Task: estimate the PBEsol on HSE06 geometries result for the V(In)–O(P) complex in zinc-blende indium monophosphide (charge -1, spin 1/2, about Cs symmetry, nucleus: P with 4 In at 2.56 to 2.57 Å, 4.05 Å from the atom with the most spin) (remark: the isotropic part lacks core polarization; in a test radical the isotropic part was over 25% off the all-electron value).
Answer: isotropic ³¹P hyperfine coupling constant 26.8 MHz and ³¹P dipolar HFC A_dip (A∥ = A_iso + 2A_dip) 16.1 MHz

Q: What does DD-PBE0 on HSE06 geometries give for the S(P)–O(P) complex in zinc-blende gallium monophosphide (charge +1, spin 1/2, about Cs symmetry, nucleus: P with 4 Ga at 2.34 to 2.37 Å, 6.03 Å from the atom with the most spin) (remark: this charge is never the stable one; the isotropic part lacks core polarization)?
A: The isotropic ³¹P hyperfine coupling constant is 20.6 MHz and the ³¹P dipolar HFC A_dip (A∥ = A_iso + 2A_dip) is 4.30 MHz.